DFT results

With G0W0 from r2SCAN + r2SCAN relaxation energies, we obtain for Pd on Zr's site in ZrO2 [P42/nmc] (remark: less sure for a partly filled d or f shell; the host's gap may be too narrow; not converged with the cell's size; not checked against measurements) a charge-state transition level (+3/+2) referenced to the VBM of 0.43 eV, a charge-state transition level (+2/0) referenced to the VBM of 1.53 eV, a charge-state transition level (0/-2) referenced to the VBM of 2.66 eV, a charge-state transition level (-2/-3) referenced to the VBM of 3.94 eV and a charge-state transition level (-3/-4) referenced to the VBM of 4.34 eV. Calculations on the reaction Mo((CH3)3CN)(NH2)* → Mo((CH3)3CN)(NH)* + H* on Mo/N-terminated β-Mo2N(001) with r2SCAN+rVV10//rev-vdW-DF2 (remark: the same calculation in rev-vdW-DF2 missed its lab check; the program warned about an electronic state) yield a barrier height from the adsorbed reactant to the transition state of 1.21 eV. With ωB97X-D3(BJ), we obtain for gaseous In(allyl)3⁻ (doublet, anion of: tris(allyl)indium) an In partial atomic charge (Hirshfeld) of 0.20 e, a Hirshfeld charge on each allyl ligand of -0.40 e, a Hirshfeld spin population on the In atom of 0.67 and a Hirshfeld spin population on each allyl ligand of 0.11. Calculations on an F atom (bonded to C; one of 3 alike) of intact adsorbed CF3 on bare Ru(0001) surface (surface concentration Γ = 0.99 nm⁻²) with PBEsol ΔSCF on r2SCAN+rVV10 geometries (remark: its lab check passed, but had no case like this) yield a F 1s binding energy (referenced to the Fermi level, calibrated to one measured line) of 685.82 eV. With CCSD(T)//ωB97X-D3(BJ), we obtain for the gas-phase dissociative electron attachment e⁻ + GaMeCl → GaMe + Cl⁻ (remark: not checked against measurements) a thermochemical onset at 0 K of -0.67 eV. With DFT-r2SCAN, we obtain for a Zn atom (bonded to 4 O; 2.97 Å from the defect) at interstitial H (charge +1; as a hydroxyl; nearest metals Zn at 2.3 Å, Ga at 2.5 Å, In at 2.6 Å, Zn at 2.8 Å and In at 2.9 Å) in amorphous InGaZnO4 of low density (5.53 g/cm³) (remark: not checked against measurements; a learned potential made the glass; without the cell's charged background, about 0.2 eV higher per unit of positive charge; with the core hole its sign may differ) an initial-state Zn 1s core-level shift (CLS) from the mean Zn binding energy in the defect-free film of 0.04 eV and an initial-state zinc 1s core-electron binding energy minus that of the same atom without the defect of 0.16 eV. Calculations on the reaction [C2H3O2]* + Hf(MeCp)2Me2 → Me* + [C2H3O2]Hf(MeCp)2Me (Hf(MeCp)2Me2 = dimethylbis(methylcyclopentadienyl)hafnium) at a full inhibitor layer of acetic acid (bound by AcOH + NH2* → C2H3O2* + NH3; 4.3 per nm²), less one molecule per cell, on a-Si3N4 with 4.3 NH2/nm² and 4.3 NH/nm² (10 Pa gas pressure, 1.16 nm² cell) with transition-state theory on optB88-vdW//r2SCAN+rVV10 (remark: not checked against measurements; crowded by its periodic images; from a constrained structure, not a true saddle; its edge-sharing tetrahedra may be unusually reactive; one patch of a glass that a learned potential made; the slab has a lower form; with estimated vibrations) yield an Arrhenius activation energy of the surface reaction starting from the adsorbed state at 250 °C of 1.78 eV and a log10 of the rate constant from the adsorbed state in s⁻¹ at 250 °C of -5.2. With PBEsol ΔSCF on r2SCAN+rVV10 geometries, we obtain for a C atom (bonded to 2 H, C and S; one of 2 alike) of gaseous diethyl sulfide (Et2S) (molecule in vacuo) a C 1s binding energy (referenced to the vacuum level, calibrated to one measured line) of 291.12 eV and a ΔBE(C 1s) vs. gas-phase CH4 (reference C bonded to 4 H) of 0.28 eV.